| Formula | System | Method | Remark | Result |
|---|---|---|---|---|
| Ni(CO)4 adsorbed on Al/Ni-terminated NiAl(110) precovered with 5.3 CH3 per nm² | 0.94 nm² cell | optB88-vdW//rev-vdW-DF2 | the same calculation in rev-vdW-DF2 missed its lab check on clean surfaces; the layer rearranges into a lower form than its reference | adsorption energy (negative values indicate binding) -0.62 eV |
| TaCl₅ on clean InP(110) | coverage 0.68 per nm², intact | RPBE-D3//r2SCAN+rVV10 | the same calculation in r2SCAN+rVV10 missed its lab check | E_ads (negative for stable adsorption) -1.57 eV |
| Al(dmap)(CH3)2 adsorbed on Cu(111) | dmap: 1-dimethylamino-2-propoxide | r2SCAN+rVV10//rev-vdW-DF2 | the same calculation in rev-vdW-DF2 missed its lab check | adsorption energy (negative values indicate binding) -1.25 eV; ΔE_f (vs. Al(s), CH₄(g), H₂O(g), NH₃(g), H₂(g)) 3.54 eV |
| Si(OEt)4 adsorbed on TiN(111), with a full layer of NH in the places of the next N | coverage 0.68 per nm², intact | rev-vdW-DF2 | not checked against measurements; an idealized termination | E_ads (negative for stable adsorption) -0.74 eV |
| SiHCl₃ adsorbed on Si-terminated IrSi(011) (axes b < a < c) | - | RPBE//rev-vdW-DF2 | the same calculation in rev-vdW-DF2 missed its lab check | adsorption energy (negative values indicate binding) 0.25 eV; formation energy w.r.t. HCl(g) + SiH₄(g) + H₂(g) -1.89 eV |
| hydrogen adatom on the bare monoclinic HfO₂ (-111) facet | coverage 0.76 per nm² | HSE06-D3//r2SCAN+rVV10 | not checked against measurements | E_ads (negative for stable adsorption) -1.22 eV; adsorption energy relative to ½ H₂ 1.05 eV |
| N₂O on an otherwise clean Ru(0001) surface | coverage 0.99 per nm², intact | vdW-DF2 | the same calculation in r2SCAN+rVV10 missed its lab check; at best metastable, as a reacted form is lower in r2SCAN+rVV10 | E_ads (negative for stable adsorption) -0.55 eV |
| iPrOH adsorbed on bare Mo(110) | coverage 0.89 per nm², intact | r2SCAN+rVV10 | this method missed its lab check | E_ads (negative for stable adsorption) -1.20 eV |
| HfCl₄ adsorbed on Cl-terminated Si(100)-(2×1) with one Cl per dimer atom | coverage 0.85 per nm², intact | RPA@PBEsol//r2SCAN+rVV10 | not checked against measurements | E_ads (negative for stable adsorption) -0.28 eV |
| CH2CHCHCO adsorbed on Rh(111) | - | optB88-vdW//rev-vdW-DF2 | the same calculation in rev-vdW-DF2 missed its lab check | adsorption energy (negative values indicate binding) -2.87 eV; formation energy w.r.t. CH₄(g) + H₂O(g) + H₂(g) 3.44 eV |
| NH₃ on SH/H-terminated Ge(100)-(2×1), one of each per dimer, with the SH groups all on one side of the dimer row | coverage 0.78 per nm², intact | HSE06-D3//r2SCAN+rVV10 | not checked against measurements | E_ads (negative for stable adsorption) -0.42 eV |
| AlMe2Cl adsorbed on Si0.5Ge0.5(100)-(2×1), with one Cl on each dimer atom | coverage 0.82 per nm², intact | RPA@PBEsol//r2SCAN+rVV10 | not checked against measurements; one random arrangement of the alloy; counts from the monomer, though the vapour can be largely dimers; at best metastable, as a reacted form is lower in r2SCAN+rVV10 | E_ads (negative for stable adsorption) -0.38 eV |
| CO2 adsorbed on amorphous Al2O3 with 7.2 F per nm² | coverage 0.90 per nm², intact | rev-vdW-DF2//r2SCAN+rVV10 | not checked against measurements; one small patch, and a learned potential made the glass; the surface is metastable, as it has a lower form | E_ads (negative for stable adsorption) -0.47 eV |
| SiH3(OH) adsorbed on α-cristobalite SiO2(101) with 4.9 single silanols per nm² | coverage 0.61 per nm², intact | HSE06-D3//r2SCAN+rVV10 | the same calculation in r2SCAN+rVV10 missed its lab check | E_ads (negative for stable adsorption) -0.76 eV |
| NO on suspended monolayer hexagonal BN | coverage 0.74 per nm², intact | HSE06-D3//r2SCAN+rVV10 | not checked against measurements | E_ads (negative for stable adsorption) -0.11 eV |
| O adatom on a bare ZrN(100) slab | coverage 0.73 per nm² | rev-vdW-DF2 | the same calculation in r2SCAN+rVV10 missed its lab check; a bond of the surface opens | E_ads (negative for stable adsorption) -6.47 eV; adsorption energy relative to ½ O₂ -3.39 eV |
| β-Si₃N₄(0001) surface bearing 6.0 OH and 6.0 NH per nm², with adsorbed Cl₂ | coverage 0.67 per nm², intact | HSE06-D3//r2SCAN+rVV10 | not checked against measurements; the surface is metastable, as it has a lower form | E_ads (negative for stable adsorption) -0.35 eV |
| Al(pentane-2,4-dionato)I2 adsorbate on Al₃Sc(111) with mixed Al/Sc termination | acac: acetylacetonate | rev-vdW-DF2 | this method missed its lab check | adsorption energy (negative values indicate binding) -2.33 eV; ΔE_f (vs. Al(s), CH₄(g), H₂O(g), HI(g), H₂(g)) -0.91 eV |
| Si₂H₆/MoSi₂(10-11) (hexagonal phase, Si termination) | - | optB88-vdW//rev-vdW-DF2 | the same calculation in rev-vdW-DF2 missed its lab check | adsorption energy (negative values indicate binding) -0.46 eV; formation energy referenced to gas-phase SiH₄ and H₂ -0.33 eV |
| CHCF/Ir(111) | - | RPBE//rev-vdW-DF2 | the same calculation in rev-vdW-DF2 missed its lab check | adsorption energy (negative values indicate binding) -2.94 eV; formation energy w.r.t. CH₄(g) + HF(g) + H₂(g) 3.10 eV |
| SiH₂Cl₂ on an amorphous InGaZnO₄ film surface with [OH] = 6.9 nm⁻² | coverage 0.86 per nm², intact | rev-vdW-DF2//r2SCAN+rVV10 | not checked against measurements; one small patch, and a learned potential made the glass; the surface is metastable, as it has a lower form; at best metastable, as a reacted form is lower in r2SCAN+rVV10 | E_ads (negative for stable adsorption) -0.90 eV |
| O₂/m-ZrO₂(-111) (clean surface) | coverage 0.75 per nm², intact | HSE06-D3//r2SCAN+rVV10 | not checked against measurements | E_ads (negative for stable adsorption) -0.19 eV |
| atomic I adsorbed on Si/Ti-terminated C54-TiSi2(131) (axes a < b < c) | - | r2SCAN+rVV10//rev-vdW-DF2 | the same calculation in rev-vdW-DF2 missed its lab check | adsorption energy (negative values indicate binding) -3.24 eV; formation energy referenced to gas-phase HI and H₂ -2.15 eV |
| H2O adsorbed on graphite(0001) | coverage 0.77 per nm², intact | RPA@PBEsol//r2SCAN+rVV10 | - | E_ads (negative for stable adsorption) -0.09 eV |